Computed values

crystal, space group, case, theory, remark, result
elemental rhodium (Rh), No. 225, "N–vacancy complex, nitrogen with 5 Rh in its first coordination shell", r²SCAN, not checked against measurements, vacancy trapping energy of interstitial nitrogen neglecting zero-point energy (positive when trapping is favorable) 0.90 eV; interstitial N–vacancy binding energy including zero-point energy (positive = attractive) 0.89 eV
titanium monoaluminide (TiAl), No. 123, "V_Al–N complex, nitrogen with 1 Al and 4 Ti in its coordination shell", r²SCAN, "not checked against measurements; run without spin, though r2SCAN would give the crystal moments", vacancy trapping energy of interstitial nitrogen neglecting zero-point energy (positive when trapping is favorable) 0.79 eV; interstitial N–vacancy binding energy including zero-point energy (positive = attractive) 0.79 eV
nickel monoaluminide (NiAl), No. 221, "V_Al–N complex, N adjacent to 2 Ni and 3 Al, one Ni_Al antisite formed by Ni vacating its own site", PBEsol on rescaled r²SCAN geometries, "not checked against measurements; the lone vacancy reconstructs, with one Ni atom moved from its own site to a site of Al", "vacancy trapping energy of interstitial nitrogen neglecting zero-point energy (positive when trapping is favorable) 1.08 eV; trapping energy of interstitial nitrogen at the vacancy (positive if trapping is favourable, including r2SCAN zero-point energy) 1.08 eV"
titanium disilicide (TiSi2), No. 70, "V_Ti–N complex, nitrogen with 2 Si in its first coordination shell", RPBE on rescaled r²SCAN geometries, not checked against measurements, "vacancy trapping energy of interstitial nitrogen neglecting zero-point energy (positive when trapping is favorable) 0.65 eV; trapping energy of interstitial nitrogen at the vacancy (positive if trapping is favourable, including r2SCAN zero-point energy) 0.66 eV"